Computed values

Calculations on SrGaAlSiO6 in P21/c with HSE06 yield a calculated minimum direct energy gap of 5.97 eV and a calculated E<sub>gap</sub> with SO coupling of 5.97 eV.
Calculations on Tl<sub>3</sub>Zn<sub>2</sub>Ta<sub>3</sub>O<sub>14</sub> in R-3m, No. 166 with r²SCAN+rVV10 yield an average volume per atom of 12.4 Å³/atom.
Calculations on the Nb<sub>3</sub>W<sub>2</sub>Si<sub>3</sub>C (100) surface in C2/m, No. 12 with r²SCAN+rVV10 yield a work function Φ of 4.65 eV.
With r²SCAN+rVV10, we obtain for Pt<sub>3</sub>In<sub>2</sub>P<sub>2</sub> in R-3m, No. 166 an average volume per atom of 18.1 Å³/atom.
Calculations on Ni<sub>5</sub>Al<sub>4</sub>Sn<sub>2</sub> in P-3m1, No. 164 with r2SCAN yield a formation energy per atom of -0.45 eV per atom.
With r2SCAN, we obtain for Ba<sub>7</sub>YF<sub>17</sub> in F-43m, No. 216 a formation energy per atom of -4.23 eV per atom.
With DD-r²SCANH with spin-orbit coupling, we obtain for chalcopyrite silver aluminum sulfide in I-42d, No. 122 an excess of the smallest direct bandgap over the fundamental bandgap at the DD-r2SCANH level of 0.00 eV.
Calculations on the (0001) surface of Hf5CuSn3 in P63/mcm with r2SCAN yield a surface energy per unit area of 1.65 J m⁻².